Simulation summary

At the DFT (PBEsol) level, the (100) Ba₂Bi₂S₅ surface [C2/m, #12] (11.8 Å thin film) shows an ionisation energy of 3.92 eV.